Simulation summary

[transition-state theory on r²SCAN+rVV10] amorphous HfO2 film surface with an areal OH density of 6.7/nm², diethylzinc adsorbed on a full inhibitor layer of butanethiol (bound by BuSH + OH* → C4H9S* + H2O; 3.3 per nm²), less one molecule per cell,, 1.19 nm² surface unit cell, gas-phase pressure of 10 Pa (remark: not checked against measurements; one patch of a glass that a learned potential made; with estimated vibrations): log10 of the equilibrium fractional coverage by the intact molecule, ignoring reactions (250 °C) = -6.4
[r²SCAN+rVV10] clean W(110), MoOCl4 adsorbed on a full inhibitor layer of butanethiol (bound by BuSH → C4H9S* + ½ H2; 6.1 per nm²), A = 1.48 nm² per cell (remark: the adsorbed precursor is ionized, so this holds only at about one per cell): shortest distance from the molecule's Mo to an inhibitor's H = 2.74 Å, height of the precursor's Mo above the undisturbed layer's top heavy atom = 3.3 Å, net Bader charge of the adsorbed molecule = -0.72 e
[rev-vdW-DF2//r²SCAN+rVV10] clean TiN(100), reaction Mo(cht)(CO)3 → C10H7MoO3* + H* (by C-H scission, on the surface's metal atoms; Mo(cht)(CO)3 = tricarbonyl(cycloheptatriene)molybdenum) at a full inhibitor layer of ethanol (bound by EtOH → C2H5O* + ½ H2; 6.7 per nm²), A = 1.78 nm² per cell (remark: not checked against measurements; from a constrained structure, not a true saddle; its electronic state is in doubt; other bonds change too): activation barrier (from the adsorbed state) = 3.38 eV
[r²SCAN+rVV10] clean Ru(0001), tris(acetylacetonato)ruthenium adsorbed on a full inhibitor layer of aniline (bound by aniline → C6H6N* + ½ H2; 1.9 per nm²), less one molecule per cell,, A = 1.57 nm² per cell (remark: not checked against measurements): molecular adsorption energy (negative if bound) = -3.16 eV